With DFT-r2SCAN, we obtain for NaSbSe₂ in R-3m, No. 166 a bulk modulus of 40 GPa.